Calculated properties

At the r2SCAN meta-GGA level, ZrSi5Ge6 (Cm) shows a formation enthalpy of 0.10 eV/atom.

According to GW (G₀W₀@PBE), 4H-silicon carbide (biaxial ε_∥ = -0.75%, (0001) plane) has a calculated VBM–CBM gap of 3.01 eV. Experiment gives unstrained SiC (4H, P63mc) a band gap of 3.3 eV (indirect).

According to DFT (PBE), rock-salt bismuth monoselenide has an electronic DOS in a window of about ±0.2 eV centered on the Fermi energy of 0.752 states/eV per atom and an average band velocity magnitude at E_F of 9.389 10⁵ m/s.

At the MACE-MPA-0 (machine-learned potential) level, cubic antiperovskite Ca3PbO (uniaxial strain ∥ [110]: -1%) shows an E_strain of 0.752 meV atom⁻¹ and a stress along the uniaxial loading direction (positive for tension) of -1.027 GPa.

At the AM05 level, zinc silicon nitride (ZnSiN2) (P3m1) (biaxial ε_∥ = +2.4%, (0001) plane) shows an E_strain of 13.35 meV atom⁻¹ and a mean in-plane stress (negative in compression) of 8.821 GPa.

At the rigid-ion Morse (force field) level, Ruddlesden–Popper Ba3Sn2O7 shows a lowest zone-center optical phonon frequency (negative if imaginary) of 65.11 cm^-1.

According to MS2, scandium tantalate (ScTaO4) (P-4m2) (same cell size and shape as VTaO4) has a directional harmonic mean hole mass ⟨1/m_h*⟩⁻¹ of 1.074 m₀.

At the DFT (PBEsol) level, Pt3Fe2Ni (Pmm2) shows a net spin moment of 1.20 μB/atom.